evGW@r2SCAN run on Rb4SSe [P4/mmm], constrained to the K4SSe lattice finished: calculated minimum direct band gap = 4.391 eV
hybrid DFT (HSE06) run on TiO2-II, [001], [100] shear strain component = +3.6% finished: calculated minimum direct band gap = 4.244 eV; vs expt.: unstrained TiO2 (anatase, I41/amd): smallest direct gap 3.5 eV